[r2SCAN] InPtTm (P-62m, No. 189): elastic shear modulus = 39 GPa, E = 105 GPa
[PBEsol] bismuth oxytelluride (I4/mmm, No. 139): elastic shear modulus = 38 GPa, E = 99 GPa
[r2SCAN] ScZr2Sn (P4/mmm): elastic shear modulus = 36 GPa, E = 96 GPa
[r2SCAN+rVV10] Sn₂Sr (P-3m1, No. 164): elastic shear modulus = 22 GPa, E = 56 GPa
[r2SCAN] SnHgTl₂Se₄ (I-42m, No. 121): elastic shear modulus = 12 GPa, E = 32 GPa
[r2SCAN] Ga₂Ni₂La₃ (Pbcm, No. 57): elastic shear modulus = 27 GPa, E = 72 GPa
[r2SCAN+U] V₄CaO₆ (P2₁/m, No. 11): elastic shear modulus = 85 GPa, E = 220 GPa
[r2SCAN] GaFe₃Si₂ (P-3m1, No. 164): elastic shear modulus = 142 GPa, E = 360 GPa
[r2SCAN] CrCoGe (P63/mmc): elastic shear modulus = 67 GPa, E = 177 GPa
[r2SCAN] SnCdAg₂SeS₃ (Pc, No. 7): elastic shear modulus = 13 GPa, E = 37 GPa
[r2SCAN+rVV10] thallium bismuth disulfide (R-3m, No. 166): elastic shear modulus = 25 GPa, E = 64 GPa
[r2SCAN] Dy₅SiS₅ (Cm, No. 8): elastic shear modulus = 49 GPa, E = 119 GPa
[r2SCAN] In₂Ca₅As₆ (Pbam, No. 55): elastic shear modulus = 33 GPa, E = 81 GPa
[r2SCAN+rVV10] Rb₂SiS₃ (C2/m, No. 12): elastic shear modulus = 9 GPa, E = 24 GPa
[r2SCAN] Pt₂Rh (I4/mmm, No. 139): elastic shear modulus = 96 GPa, E = 256 GPa
[r2SCAN] Ag₂Th (P6/mmm, No. 191): elastic shear modulus = 38 GPa, E = 99 GPa
[r2SCAN] Ni7Ge4 (Imm2): elastic shear modulus = 60 GPa, E = 163 GPa
[r2SCAN+rVV10] V₂ZrCaO₈ (I-4m2, No. 119): elastic shear modulus = 57 GPa, E = 153 GPa
[r2SCAN+rVV10] Mo₇MnS₁₆ (Amm2, No. 38): elastic shear modulus = 34 GPa, E = 86 GPa
[r2SCAN] strontium tungsten oxide (P4/nbm, No. 125): elastic shear modulus = 37 GPa, E = 94 GPa
[r2SCAN] RuAsTe (P2₁/c, No. 14): elastic shear modulus = 93 GPa, E = 225 GPa
[r2SCAN] cubic lead hafnium oxide: elastic shear modulus = 94 GPa, E = 240 GPa
[r2SCAN] La2AgN (Cmcm): elastic shear modulus = 31 GPa, E = 81 GPa
[r2SCAN] Sn₄TiO₁₀ (P4₂/mnm, No. 136): elastic shear modulus = 102 GPa, E = 264 GPa